First-principles data

HSE06 gives InMg4PTe4 (P2_1) a calculated least direct gap of 2.59 eV, a density of 3.92 g/cm³ and an energy above competing phases of 38 meV/atom.
HSE06 predicts that tetragonal bismuth oxide bromide (P4/nmm) has a calculated least direct gap of 3.30 eV. In experiments on it, the smallest direct gap is 3.0 eV (293 K, optical absorption).
HSE06 gives As2BRb3 (C2/c) a calculated least direct gap of 1.90 eV.
HSE06 predicts that BaGe3O7 (P21) has a calculated least direct gap of 5.05 eV, a calculated band gap with spin-orbit coupling of 5.05 eV, a density of 4.26 g/cm³ and an energy above competing phases of 62 meV/atom.
HSE06 gives DyIn3O6 (Pcca) (remark: 4f levels left out) a calculated least direct gap of 3.12 eV and a calculated band gap with spin-orbit coupling of 3.11 eV.
HSE06 predicts that As3Mg12N5 (Ia-3d) has a calculated least direct gap of 1.02 eV and a calculated band gap with spin-orbit coupling of 0.99 eV.
HSE06 gives CuHg2InS4 (Pmn2_1) a calculated least direct gap of 0.73 eV and a calculated band gap with spin-orbit coupling of 0.72 eV.
HSE06 predicts that C3H3O3N3 (C2/c) has a calculated least direct gap of 6.55 eV.
HSE06 predicts that thallium pyrovanadate (P-3m1) has a calculated least direct gap of 3.29 eV and a calculated band gap with spin-orbit coupling of 3.02 eV.
r²SCAN+rVV10 predicts that aluminium arsenate (R-3) has a calculated least direct gap of 3.21 eV.
r²SCAN predicts that B2Ba2CaO6 (C2/m) has a calculated least direct gap of 4.81 eV.
HSE06 gives As4BeMgSi2 (I-4) a calculated least direct gap of 1.79 eV and a calculated band gap with spin-orbit coupling of 1.69 eV.